HSE06+D3 gives LaI3 in Cmcm, orthorhombic a net spin moment of 0.0 μB per atom. DFT (r2SCAN) predicts that Rb2ZnO2 in Cmcm, orthorhombic has a net spin moment of 0.0 μB per atom. DFT (r2SCAN) predicts that Nb4C3H in Pm-3m, cubic has a net spin moment of 0.0 μB per atom. DFT (r2SCAN) gives Cs2RbAlF6 in Fm-3m, cubic a net spin moment of 0.0 μB per atom. DFT (r2SCAN) gives Cs2CaF4 in I4/mmm, tetragonal a net spin moment of 0.0 μB per atom. DFT (r2SCAN) predicts that La2O2Se in I4/mmm, tetragonal has a net spin moment of 0.0 μB per atom. r2SCAN+rVV10 gives KAuI2 in I4/mcm, tetragonal a net spin moment of 0.0 μB per atom. r2SCAN+rVV10 gives Ba2NI in R3m, rhombohedral a net spin moment of 0.0 μB per atom. DFT (r2SCAN) predicts that HfAl4C4 in P-3m1, trigonal has a net spin moment of 0.0 μB per atom. DFT (r2SCAN) gives ScZrN2 in R-3m a net spin moment of 0.0 μB per atom. r2SCAN+rVV10 predicts that Pb2GeS4 in C2/c has a net spin moment of 0.0 μB per atom. r2SCAN+rVV10 predicts that LaIO4 in Cc, monoclinic has a net spin moment of 0.0 μB per atom.